Simulation summary

CCSD(T)//ωB97X-D3(BJ) gives the reaction MnH(CO)(g) + e⁻ → MnH⁻(g) + CO⁺(g) + e⁻ (remark: not checked against measurements; spin-contaminated) a 0 K thermochemical threshold energy of 13.67 eV.
HSE06 on r2SCAN+rVV10 geometries predicts that CaTiO<sub>3</sub> (perovskite, 8 f.u. cell, 2 Hf in place of Ti) (one quasi-random structure, cell and atomic positions fully optimized) (remark: not checked against measurements) has a total energy relative to the perovskite end members (0.75 CaTiO<sub>3</sub> + 0.25 CaHfO<sub>3</sub>) of 54.2 meV per formula unit.
HSE06 ΔSCF on r2SCAN+rVV10 geometries predicts that a C atom (in C4H12NSi; bonded to 2 H, N and C; one of 2 alike) of the adsorbed product of the step N-H* + SiH2(NEt2)2 → N-SiH2(NEt2)* + HNEt2 on β-Si<sub>3</sub>N<sub>4</sub>(0001) slab terminated by 6.0 NH<sub>2</sub> and 6.0 NH per square nanometer of surface (θ = 0.67 nm⁻²) (remark: not checked against measurements; the product may have lower forms) has a core-level C 1s binding-energy shift (relative to C bonded to 2 H, N and C in gaseous SiH2(NEt2)2) of -1.23 eV.
B2GP-PLYP-D3(BJ)//ωB97X-D3(BJ) predicts that the gas-phase dissociation Si(allyl)Cl3 → Si(allyl)Cl2 + Cl (remark: not checked against measurements) has a dissociation energy at 0 K of 4.71 eV.
r2SCAN + transition-state theory with r2SCAN vibrations gives Zr3Al (space group Pm-3m) (stoichiometric crystal) (remark: this method missed its lab check on diffusion in compounds; leaves out a mechanism that could be faster; a lower path may exist) a local Arrhenius slope at 300 °C, as an activation energy, of the net-transport (not tracer) diffusivity of Zr of 3.21 eV, a lg D of Zr at 100 °C, mass-transport diffusivity rather than tracer diffusivity, D in cm² s⁻¹ of -43.9, a lg D of Zr at 300 °C, mass-transport diffusivity rather than tracer diffusivity, D in cm² s⁻¹ of -28.8, a lg D of Zr at 400 °C, mass-transport diffusivity rather than tracer diffusivity, D in cm² s⁻¹ of -24.6, a pre-exponential factor of the net-transport (not tracer) diffusion coefficient of Zr of 0.3 cm²/s and an activation volume ΔV* of the net-transport diffusion coefficient of Zr (not the tracer coefficient) of 0.66 atomic volumes.
r2SCAN + Boltzmann transport with a constant mean free path predicts that tetragonal AuSrSi<sub>3</sub> (space group I4mm) (r²SCAN geometry) (remark: not checked against measurements) has a transverse ordinary magnetoresistance Δρ/ρ<sub>0</sub> (three-axis mean, B × mean free path = 100 T·nm) of 1.4 %, a transverse ordinary magnetoresistance Δρ/ρ<sub>0</sub> (three-axis mean, B × mean free path = 1000 T·nm) of 22 %, a longitudinal Lorentz-force magnetoresistance Δρ/ρ<sub>0</sub> (three-axis mean, B × mean free path = 100 T nm) of 0.76 % and a longitudinal Lorentz-force magnetoresistance Δρ/ρ<sub>0</sub> (three-axis mean, B × mean free path = 1000 T nm) of 5.5 %.
optB88-vdW//rev-vdW-DF2 gives the CH<sub>3</sub>C(C)CCH<sub>2</sub>* ⟶ CH<sub>3</sub>CC* + CH<sub>2</sub>C* dissociation on the mixed Ru/Si-terminated (110) facet of RuSi (CsCl type) (remark: the same calculation in rev-vdW-DF2 missed its lab check) an activation energy from the adsorbed reactant of 1.16 eV.
rev-vdW-DF2//r2SCAN+rVV10 predicts that the reaction butanal → C4H7O* + H* (as an enolate) on native copper oxide modeled as Cu<sub>2</sub>O(100) with 5.6 bridging OH nm⁻² (supercell area of 1.43 nm²) (remark: r2SCAN+rVV10 missed its lab check on barriers; a lower path may exist) has a barrier height measured from the adsorbed state of 1.50 eV and an E<sub>TS</sub> relative to the separated reactants of 0.87 eV.
r2SCAN+rVV10 gives the reaction [C2H3O2]* + MoCp2H2 → H* + [C2H3O2]MoH(C5H5)2* (MoCp2H2 = bis(cyclopentadienyl)dihydridomolybdenum) at a full inhibitor layer of acetic acid (bound by AcOH → C2H3O2* + ½ H2; 5.6 per nm²), less one molecule per cell, on bare TiN(100) slab (supercell area of 1.78 nm²) (remark: not checked against measurements; a spectator ligand has slipped on or left its metal) a reaction energy to the adsorbed products, relative to the separated reactants of 1.46 eV.
rev-vdW-DF2 predicts that one arsenic atom incorporated on the silicon sublattice of ScSi at 2.1 Å below the scandium-terminated (010) face (axes c < a < b) (remark: this method missed its lab check on pure metals) has a substitution energy of As for Si (As referenced to gas-phase AsH<sub>3</sub> minus 3/2 H<sub>2</sub>, Si to solid Si) of -1.14 eV and a solute segregation energy (zero at the corresponding site 5.4 Å deep, negative where this site is more stable) of -0.01 eV.
r2SCAN+rVV10 predicts that a wurtzite Al<sub>0.75</sub>Y<sub>0.25</sub>N(0001) film sandwiched between Nb-terminated NbN(111) electrodes under short-circuit conditions (8 cation planes in the film, cation-ordered with zigzag chains of the minority species, lattice mismatch taken up by straining the rock-salt NbN, sharp-interface monodomain model) (remark: not checked against measurements) has a mean bulk cation–anion polar displacement along the out-of-plane direction of 0.57 angstrom.
HISS gives Co<sub>i</sub> in 4H-silicon carbide (net magnetization 2 μB (q = +1), 1 μB (q = 0), metastable geometry for q = +1) (remark: one charge is never the lowest (negative U); such barriers missed their lab check, and real ones can be far lower) a classical thermal barrier for electron capture from the 1D configuration-coordinate model, starting charge state +1 of 1.04 eV, a Marcus barrier for conduction-band electron capture by the +1 charge state of 0.76 eV and a non-radiative hole-capture barrier by Marcus theory, starting from charge state 0 of 1.07 eV.
GGA-PBEsol gives cation-codoped polar orthorhombic ZrO<sub>2</sub> containing Sc (12.5% of cation sites) and Ta (12.5% of cation sites) (relaxed lattice parameters and positions (zero stress), one Zr<sub>24</sub>Sc<sub>4</sub>Ta<sub>4</sub>O<sub>64</sub> SQS, no configurational averaging) (remark: not checked against measurements) a unit-cell edge length a of 5.233 angstrom, a lattice constant b of 5.018 angstrom and a c-axis length of 5.046 angstrom.
LDA predicts that wurtzite AlN with Mg on 16.7% of the cation sites and Ti on 16.7% of the cation sites ((0001) film at +3% biaxial strain, one quasi-random Al32Mg8Ti8N48 cell, single domain) (remark: not checked against measurements) has a stiffness matrix element C11 of 296 GPa, a stiffness matrix element C12 of 127 GPa, a stiffness matrix element C13 of 129 GPa, a stiffness matrix element C33 of 119 GPa and a stiffness matrix element C44 of 117 GPa.
LAK on r2SCAN geometries predicts that P-4m2 Si<sub>3</sub>Ge doped with 1.5×10²¹ cm⁻³ Te (12.5% of the Ge sites) (ordered alloy, periodically repeated neutral dopants, lattice constants fixed at the undoped r2SCAN values, no SOC) (remark: not checked against measurements) has a free-electron-to-donor ratio n/N<sub>D</sub> of 2.
PBE0-D3(BJ)/SMD//B3LYP-D4 with 12 explicit outer waters gives the loss of H⁺ from the neutral complex [Ni(SO<sub>4</sub>)(H<sub>2</sub>O)<sub>5</sub>] to give [Ni(SO<sub>4</sub>)(OH)(H<sub>2</sub>O)<sub>4</sub>]⁻ in water (ligand, in any protonation state: sulfate) (remark: the same calculation in ωB97M-V/SMD missed its lab check; the method's mean absolute error on like measurements is 2.2 log units) a pK_a at 25 °C of 8.5.
r2SCAN+rVV10 gives the reaction H2O(g) → O(surface) + H2(g) on initially clean Ru(10-10) after adsorption of 6.5 O atoms per nm² (cell area 0.92 nm²) (remark: this method missed its lab check; r2SCAN+rVV10's magnetism here may be an artefact) a mean ΔE<sub>rxn</sub> from zero up to this coverage of -0.38 eV.
r2SCAN+rVV10 predicts that a MoS<sub>2</sub> monolayer with an Cl adatom density of 8.6 nm⁻² (cell area 1.40 nm²) (remark: a rebuilt layer, which a real surface needn't reach) has an initial mean Bader charge on lifted surface Mo with 5 bonds to added Cl of 1.33 e, a ⟨q<sub>Bader</sub>⟩ after modification, lifted surface Mo bonded to 5 added Cl of 2.09 e, an average length of the intact Mo–S back bonds before surface modification (lifted surface Mo bonded to 5 added Cl) of 2.403 angstrom and a d<sub>avg</sub> of uncleaved molybdenum–sulfur back bonds once the surface is modified (lifted surface Mo carrying 5 added Cl) of 2.484 angstrom.
PBE0-D3(BJ)/SMD//B3LYP-D4 predicts that attack by HF<sub>2</sub>⁻(aq) on the SiON model cluster Si(NH<sub>2</sub>)(OH)<sub>2</sub>-OSiH<sub>3</sub> with rupture of the Si–O bond (associative attack at 1 molar etchant, with 3 more water molecules included explicitly) (remark: this method missed its lab check; the change with temperature is unreliable; probably overstates the barrier, as another protonated group would leave first) has a log10 of the Eyring rate constant per bond (s⁻¹) at 80 °C and 1 M etchant of 3.3.
HSE predicts that Se<sub>O</sub> in alpha-alumina (total magnetic moment 0 μB for q = +2 and 1 μB for q = +1) (remark: one charge is never the lowest (negative U)) has a configuration coordinate displacement ΔQ for the +2/+1 transition of 7.62 amu^½ Å and a max. atomic displacement, +2/+1 of 0.80 angstrom.
PBE0-D3(BJ)//ωB97X-D3(BJ) predicts that the gas-phase dissociation BH(NHMe)2 → BH(NHMe) + NHMe (remark: not checked against measurements) has a dissociation energy at 0 K of 5.09 eV.
r²SCAN predicts that a Ga atom (bonded to 4 O; 3.88 Å from the defect) at interstitial H (charge +1; as a hydroxyl; nearest metals Ga at 2.3 Å, Zn at 2.3 Å, Ga at 2.4 Å, Ga at 2.6 Å and Zn at 2.8 Å) in amorphous Ga-Zn oxide (Ga:Zn = 1:1) (remark: such values missed their lab check; a learned potential made the glass; the sign means little, as η is near 1) has a C_Q(⁷¹Ga) of 7.6 MHz and a η (EFG) of 0.94.
r2SCAN+rVV10 gives the etch step *WF3 + *F → WF4(g) (the W is an adatom, and takes F from the terrace) on W(110) whose terrace holds 0.9 F atoms per nm² (cell area 1.13 nm²) a ΔZPE‡ of -0.02 eV.
r2SCAN-D4/SMD//B3LYP-D4 gives wet-chemical scission of the organosilicate low-k model compound SiF<sub>3</sub>–CH<sub>3</sub> at its Si–C bond by OH⁻ plus N(CH<sub>3</sub>)<sub>4</sub>⁺ in aqueous medium (3 additional explicit water molecules, 1 M preassociated etchant, associative pathway) (remark: this method missed its lab check) a ΔG‡(25 °C, largest rise from reactants or any earlier minimum) of 131.0 kJ mol⁻¹ and a log₁₀(k<sub>TST</sub>/s⁻¹) per bond (25 °C, [preassociated etchant] = 1 M) of -10.2.